Computed values

- α-Al2O3(0001) after hydroxylation, with 5.1 OH/nm² in terminal and 5.1 OH/nm² in bridging positions, surface O atom (bonded to Al, and to Si of the adsorbate; level with the adsorbate-free surface's top heavy atom) beside the adsorbed product of the step O-H* + SiH3(NiPr2) → O-SiH3* + HNiPr2, coverage = 0.73/nm2: HSE06 ΔSCF on r2SCAN+rVV10 geometries (remark: its lab check passed, but had no case like this; the product may have lower forms) O 1s core-level binding energy (CLBE, from the surface's pre-adsorption vacuum level, aligned to one measured peak) 536.54 eV, O 1s relative binding energy (substrate line set to zero) 0.06 eV
- OH/H-terminated Ge(100)-(2×1) (one of each per dimer, all OH on the same side of the dimer row), O atom (in HO4Ru; bonded to H and Ru; accepting an H bond from O) of reacted RuO4 (turned into HO4Ru (with H from the slab, on Ge)), coverage = 0.78/nm2: r2SCAN ΔSCF on r2SCAN+rVV10 geometries (remark: its lab check passed, but had no case like this; other products may be lower) O 1s core-level binding energy (CLBE, from the surface's pre-adsorption vacuum level, aligned to one measured peak) 535.88 eV
- silanol-terminated SiO2 (α-cristobalite, (101) face) with 4.9 single ≡Si–OH sites per nm², surface O atom (bonded to Si, and to Si of the adsorbate; 0.1 Å above the adsorbate-free surface's top heavy atom) beside the adsorbed product of the step O-SiH2(SiH3)* + O3 → O-SiH(SiH3)(OOOH)* (earlier: Si3H8 binds at O-H and loses SiH3 as SiH4), coverage = 0.61/nm2: HSE06 ΔSCF on r2SCAN+rVV10 geometries (remark: its lab check passed, but had no case like this; the product may have lower forms) O 1s core-level binding energy (CLBE, from the surface's pre-adsorption vacuum level, aligned to one measured peak) 537.75 eV, O 1s relative binding energy (substrate line set to zero) -0.21 eV
- OH- and NH-covered beta-phase Si3N4(0001) (6.0 and 6.0 per nm², respectively), surface O atom (bonded to Si, and to Zr of the adsorbate; accepting 2 H bonds from N; 0.2 Å above the adsorbate-free surface's top heavy atom) beside reacted ZrCp(NMe2)3 (turned into C11H24N3Zr (with H from the slab, on O)), coverage = 0.67/nm2: r2SCAN ΔSCF on r2SCAN+rVV10 geometries (remark: its lab check passed, but had no case like this; the surface is metastable, as it has a lower form; other products may be lower) O 1s core-level binding energy (CLBE, from the surface's pre-adsorption vacuum level, aligned to one measured peak) 535.69 eV
- hydroxylated monoclinic HfO2(-111), with 2.3 terminal OH and 2.3 bridging OH per nm², surface O atom (bonded to 3 Hf, and to W of the adsorbate; 1.4 Å below the adsorbate-free surface's top heavy atom) beside the adsorbed product of the step O-W(NtBu)2(NMe2)* + H2O → O-W(NtBu)2(OH)* + HNMe2 (earlier: W(NtBu)2(NMe2)2 binds at O-H and loses NMe2 as HNMe2), coverage 0.76 per nm²: r2SCAN ΔSCF on r2SCAN+rVV10 geometries (remark: its lab check passed, but had no case like this; the product may have lower forms) O 1s core-level binding energy (CLBE, from the surface's pre-adsorption vacuum level, aligned to one measured peak) 535.33 eV, O 1s relative binding energy (substrate line set to zero) 0.12 eV, initial-state component of the O 1s binding energy shift with respect to the substrate line 0.15 eV, final-state contribution to the O 1s core-level shift relative to the substrate peak -0.03 eV
- monoclinic HfO2(010) between TiN(001) electrodes with 7.5 more O per nm², O atom (bonded to 1 H at 0.99 Å, 1 Ti at 2.04 Å and 2 Hf at 2.25 to 2.51 Å; bonded to the added H; 2.2 Å into the monoclinic HfO2(010) from the electrode's outer plane) at interstitial H (2.1 Å into the monoclinic HfO2(010) from the electrode's outer plane) in a stack: PBEsol ΔSCF on r2SCAN geometries (remark: atoms' shifts narrowly missed their lab check; one small model of the interface; the oxide's binding energies are probably too high) O 1s BE (vs. EF, calibrated to one measured line) 531.19 eV
- hydroxyl-covered wurtzite-type ZnO(0001) bearing 5.6 bridge-bonded OH groups per square nanometer, surface O atom (bonded to H and Zn, and to Ga of the adsorbate; 0.4 Å above the adsorbate-free surface's top heavy atom) beside the adsorbed product of the step O-H* + O-GaMe2* → (O)2GaMe* + CH4 (earlier: GaMe3 binds at O-H and loses Me as CH4), coverage = 0.92/nm2: HSE06 ΔSCF on r2SCAN+rVV10 geometries (remark: its lab check passed, but had no case like this; the slab has an unscreened polarization field; the slab's own field lowers the top's lines by roughly 0.2 eV against the substrate's; the product may have lower forms) O 1s core-level binding energy (CLBE, from the surface's pre-adsorption vacuum level, aligned to one measured peak) 534.63 eV, O 1s relative binding energy (substrate line set to zero) 1.51 eV
- uncovered (111) face of copper, O atom (in NO2; bonded to N, and to Cu of the surface; one of 2 alike) of reacted HNO3 (split into NO2 (on Cu) and OH (on Cu)), coverage = 1.14/nm2: PBEsol ΔSCF on r2SCAN+rVV10 geometries (remark: other products may be lower) O 1s binding energy (referenced to the Fermi level, calibrated to one measured line) 531.69 eV